Simulation summary

## Ba$_{2}$LiAuO$_{4}$ (space group P4/mmm)
SevenNet-l3i5 (machine-learned potential) results
bulk modulus K: 70 GPa

## AuPt$_{2}$Zn (space group P4/mmm)
PET-OMat-S (machine-learned potential) results
bulk modulus K: 182 GPa

## Ag$_{2}$CdGeS$_{2}$Se$_{2}$ (space group Fmm2)
PET-OMat-S (machine-learned potential) results
bulk modulus K: 49 GPa

## SrInB2O6 (space group R-3)
DFT (PBEsol) results
bulk modulus K: 98 GPa